rock-salt GaP (space group Fm-3m) was studied in r2SCAN (remark: doubtful: it includes the strain energy of another functional's geometry), where its energy relative to the Pa-3 structure equals 311.6 meV/atom.
tetragonal magnesium dioxide (MgO₂) (space group P4₂/mnm) was studied in MACE-MPA-0 (machine-learned potential), where its energy relative to the Pa-3 structure equals 614.2 meV/atom.
Within PBE, orthorhombic magnesium difluoride (MgF₂) (space group Imma) (C2/m before relaxation) is found to have an energy relative to the Pa-3 structure of 27.67 meV/atom.
anatase-type tin(IV) oxide was studied in rigid-ion Morse (force field), where its energy relative to the Pa-3 structure equals -32.06 meV/atom.
Within PW91, WZ aluminium arsenide (remark: doubtful: it includes the strain energy of another functional's geometry) is found to have an energy relative to the Pa-3 structure of -149.2 meV/atom.